First-principles data

Q: What does LDA give for DyFeSi (space group No. 129) (compare: mixture) (remark: 4f moments left out)?
A: The largest atomic magnetic moment in the local density approximation is 0.00 μ_B.